cristobalite-type BAsO4 in I-4, interstitial B / HSE06 (remark: further charges may be stable) / transition level (3+/+) above Ev: 1.68 eV / transition level (3+/+) below Ec: 5.18 eV / donor level (+/0) above Ev: 4.64 eV / donor ionization energy (+/0): 2.22 eV / acceptor ionization energy (0/-): 5.09 eV / acceptor level (0/-) below Ec: 1.77 eV
amorphous Si3N4, interstitial C, mean over sites / HSE06 (remark: this method failed its lab check in oxides; a learned potential made the glass) / double donor level (2+/+) above Ev: 1.15 eV / double donor level (2+/+) below Ec: 3.06 eV / donor level (+/0) above Ev: 1.32 eV / donor ionization energy (+/0): 2.89 eV / acceptor ionization energy (0/-): 2.75 eV / acceptor level (0/-) below Ec: 1.46 eV
cubic BAs in F-43m, As vacancy / HSE06 / acceptor ionization energy (0/-): 0.64 eV / acceptor level (0/-) below Ec: 1.19 eV / double acceptor level (-/2-) above Ev: 1.07 eV / double acceptor level (-/2-) below Ec: 0.76 eV / triple acceptor level (2-/3-) above Ev: 1.76 eV / triple acceptor level (2-/3-) below Ec: 0.07 eV
YCuTe2 in P3m1, Ni on Cu's site / HSE06 / acceptor ionization energy (0/-): 0.76 eV / acceptor level (0/-) below Ec: 0.37 eV